DFT results

Lu$_2$Au$_2$Sn in P4$_2$/mnm, no. 136; DFT-r2SCAN; L* (CIELAB colour) 83; CIELAB red-green coordinate a* -3; b* (CIELAB color) 3; metric chroma C*$_{ab}$ 4
Y$_3$Pt$_8$In in R3m, no. 160; DFT-r2SCAN; L* (CIELAB colour) 81; CIELAB red-green coordinate a* -3; b* (CIELAB color) 1; metric chroma C*$_{ab}$ 4
Sr$_3$Ni$_4$As$_4$ in Immm, no. 71; DFT-r2SCAN; L* (CIELAB colour) 72; CIELAB red-green coordinate a* -8; b* (CIELAB color) 8; metric chroma C*$_{ab}$ 11
TiV$_3$Fe$_4$ in P4/mmm, no. 123; DFT-r2SCAN; L* (CIELAB colour) 74; CIELAB red-green coordinate a* 3; b* (CIELAB color) -4; metric chroma C*$_{ab}$ 5
Y$_2$Pt$_4$Al$_3$Sn in P$\bar{4}$m2, no. 115; DFT-r2SCAN; L* (CIELAB colour) 76; CIELAB red-green coordinate a* 6; b* (CIELAB color) 7; metric chroma C*$_{ab}$ 9
HfAu$_4$Zn$_2$ in R$\bar{3}$m, no. 166; DFT-r2SCAN; L* (CIELAB colour) 83; CIELAB red-green coordinate a* 0.00; b* (CIELAB color) 3; metric chroma C*$_{ab}$ 3
NiRh$_2$In$_3$ in P$\bar{3}$m1, no. 164; DFT-r2SCAN; L* (CIELAB colour) 72; CIELAB red-green coordinate a* 4; b* (CIELAB color) 4; metric chroma C*$_{ab}$ 6
Sc$_3$NiIr$_2$ in Cmmm, no. 65; DFT-r2SCAN; L* (CIELAB colour) 72; CIELAB red-green coordinate a* 7; b* (CIELAB color) 13; metric chroma C*$_{ab}$ 15
YAu$_4$Ga in P2/m, no. 10; DFT-r2SCAN; L* (CIELAB colour) 86; CIELAB red-green coordinate a* -1; b* (CIELAB color) 8; metric chroma C*$_{ab}$ 8
LaAg$_3$ in Pmmn, no. 59; DFT-r2SCAN; L* (CIELAB colour) 81; CIELAB red-green coordinate a* -1; b* (CIELAB color) 10; metric chroma C*$_{ab}$ 10
Ca$_2$Pd$_2$Bi$_3$ in C2/m, no. 12; r2SCAN+rVV10; L* (CIELAB colour) 79; CIELAB red-green coordinate a* 0.00; b* (CIELAB color) 7; metric chroma C*$_{ab}$ 7
La$_4$SbTe$_3$ in I4/mmm, no. 139; r2SCAN+rVV10; L* (CIELAB colour) 54; CIELAB red-green coordinate a* 3; b* (CIELAB color) -5; metric chroma C*$_{ab}$ 6
RhPdGaAl in P4mm; DFT-r2SCAN; L* (CIELAB colour) 73; CIELAB red-green coordinate a* 3; b* (CIELAB color) 10; metric chroma C*$_{ab}$ 11
LaPdAs in P63/mmc; DFT-r2SCAN; L* (CIELAB colour) 74; CIELAB red-green coordinate a* 2; b* (CIELAB color) 9; metric chroma C*$_{ab}$ 10
La$_3$Bi in Pm$\bar{3}$m, no. 221; r2SCAN+rVV10; L* (CIELAB colour) 81; CIELAB red-green coordinate a* -1; b* (CIELAB color) 14; metric chroma C*$_{ab}$ 14
Y$_2$Ir$_4$CuGa$_3$ in P$\bar{4}$m2, no. 115; DFT-r2SCAN; L* (CIELAB colour) 79; CIELAB red-green coordinate a* 0.00; b* (CIELAB color) 2; metric chroma C*$_{ab}$ 2